First-principles data

## monoclinic GaAl4B3P8 (Cm), neutral missing P atom (site 1 of 6), 32-atom host supercell, chemical potentials taken from the elemental phases
DFT (LDA) results
remark: doubtful: it includes the strain energy of another functional's geometry
ΔEf: 2.35 eV

## monoclinic ordered In0.875Ga0.125P0.875Sb0.125 (Cm), neutral interstitial P, 32-atom host supercell, chemical potentials taken from the elemental phases
r2SCAN+SOC results
remark: doubtful: it includes the strain energy of another functional's geometry
ΔEf: 2.52 eV

## trigonal Mg3Y3PtCuZn (P3), neutral missing Mg atom, 27-atom host supercell, chemical potentials taken from the elemental phases
DFT (PBEsol) results
ΔEf: 1.67 eV

## cubic Mg6CrS8 (Fm-3m), neutral missing S atom (6-fold site), 30-atom host supercell, chemical potentials taken from the elemental phases
DFT (PBEsol) results
ΔEf: 1.39 eV